Simulation summary

r2SCAN+U+rVV10 predicts that Cs3CoBr5 (100) in I4/mcm, no. 140 (top layer Cs, then 2 Br) has an occupied surface-state energy referenced to the valence band top of 0.15 eV and a mean tensile surface stress (τ_11 + τ_22)/2 of 0.2 N/m.

HSE06 gives the strontium–gallium complex (Sr_Zr–Ga_Zr) in monoclinic ZrO2 (remark: the host may rearrange around Ga_Zr–Sr_Zr(-1)) a transition level ε(−1/−3) measured from the VBM of 1.94 eV and a transition level ε(−1/−3) measured down from the CBM of 3.27 eV.

r2SCAN+rVV10 with HSE06 band edges gives vanadium replacing magnesium in Mg2In2Se5 in P-3m1, no. 164 a FWHM at 300 K of the luminescence from hole capture by a centre of charge 0 of 0.31 eV.

r2SCAN gives an electron trapped by its own lattice distortion in tetragonal SrZrO3 (remark: The perfect crystal gains by a distortion that a defect or a carrier set off in another calculation, so it is probably unstable at 0 K, and these numbers are for the undistorted form; no self-trapped carrier was found) an E_trap of 0.00 eV.

r2SCAN+rVV10 on a learned potential's paths gives Se migration by the vacancy mechanism in α-SnSe in Pnma (charge: -2, path: the easiest) an E_mig of 0.67 eV.

r2SCAN+rVV10 with HSE06 band edges gives the selenium vacancy (V_Se) in MgCd2ZnSe4 in I-4, no. 82 (growth conditions giving the lowest defect formation energy) (remark: further charges may be stable) a defect formation enthalpy with the Fermi energy at midgap of 1.69 eV.

r2SCAN with HSE06 band edges gives the rhodium vacancy (V_Rh) in HgRh2Se4 in Fd-3m, no. 227 a no. of unpaired e⁻ (charge +1) of 0.00, a no. of unpaired e⁻ (charge -1) of 0.00, a no. of unpaired e⁻ (charge -2) of 1 and a no. of unpaired e⁻ (charge -3) of 0.00.

r2SCAN+rVV10 with HSE06 band edges predicts that nitrogen replacing selenium (N_Se) in Ag2CdSiSe3S in Cm, no. 8 (Wyckoff 4b, (x, y, z) = (0.12, 0.22, 0.72)) has a no. of unpaired e⁻ (charge 0) of 1 and a no. of unpaired e⁻ (charge -1) of 0.00.

r2SCAN+rVV10 gives C13H14Cl2N2Zn (001) in P21/m, no. 11 (top layer Cl, then 2 H) a specific surface energy of 0.13 J m⁻².

r2SCAN predicts that MgZnO2 (110) in Pna21, no. 33 (top layer ZnO, then ZnO, from the bulk band edges) has an EA of 4.07 eV.

r2SCAN with HSE06 band edges predicts that oxygen replacing phosphorus (O_P) in Mg3Si6P8 in P4332, no. 212 (Wyckoff position 24e (0.11, 0.14, 0.38), at the chemical potential limit most favorable to the defect) has a formation energy at the VBM for charge state +1 of 0.23 eV, a formation energy at the VBM for charge state 0 of 2.50 eV and a formation energy at the VBM for charge state -1 of 3.94 eV.

r2SCAN gives orthorhombic Mn2B (111) (top layer Mn, then 2 Mn) a specific surface energy of 2.70 J m⁻².

HSE06 gives Ba vacancy in Ba2WO5 in Pnma (site 4c at 0.02 0.25 0.21) a transition level ε(0/−2) measured from the VBM of 1.13 eV and a transition level ε(0/−2) measured down from the CBM of 3.18 eV.

r2SCAN+U predicts that the (001) surface plane of ferrobustamite (Ca5FeSi6O18) (top layer Si, then 2 O, from the bulk band edges) has a VBM depth below vacuum of 5.63 eV.

r2SCAN predicts that the cobalt–zinc complex (Co_i–Zn_Si) in diamond cubic Si has a transition level ε(+1/0) measured from the VBM of -0.06 eV and a transition level ε(0/−1) measured from the VBM of 0.23 eV.

r2SCAN gives ScAlCO (11-20) in P63mc, no. 186 (top layer ScAlCO, then ScAlCO) a calculated E_gap at the surface of 1.51 eV.

r2SCAN with HSE06 band edges predicts that tin replacing antimony (Sn_Sb) in CaAgSb in Pnma, no. 62 has a transition level ε(0/−1) measured from the VBM of 0.01 eV and a transition level ε(0/−1) measured down from the CBM of 0.41 eV.

HSE06 predicts that LiBiF4 (101) in I41/a, no. 88 (top layer F, then Li, from the bulk band edges) has a VBM depth below vacuum of 8.50 eV.

r2SCAN with HSE06 band edges gives a hydrogen interstitial (H_i) in zircon-type HoAsO4 a FWHM at 300 K of the luminescence from hole capture by a centre of charge -1 of 0.74 eV.

HSE06 gives F on Te's site in GaTeCl in Pnnm a transition level ε(+1/−1) measured from the VBM of 1.47 eV and a transition level ε(+1/−1) measured down from the CBM of 1.56 eV.

r2SCAN gives Zr5Ga2C3 in R-3m, no. 166 a first-neighbor distance r(Zr–C) of 2.26 Å and a first-neighbor distance r(Zr–Ga) of 2.97 Å.

r2SCAN+rVV10 gives Ca4GaN in Cmcm, no. 63 an exfoliation energy per unit area of 58.0 meV/Å², an E_exf of 163 meV atom⁻¹, an exfoliation energy E_exf referenced to a more stable stacking sequence of 62.8 meV/Å², a monolayer DOS at E_F of 0.51 per eV per atom and a single-layer work function Φ of 2.79 eV.

r2SCAN predicts that V2MoO8 in C2/m, no. 12 has a formation enthalpy of -2.25 eV per atom.

r2SCAN with HSE06 band edges gives an oxygen interstitial (O_i) in Mg2ZnO3 in P-3m1, no. 164 a FWHM at 300 K of the luminescence from hole capture by a centre of charge -2 of 0.77 eV.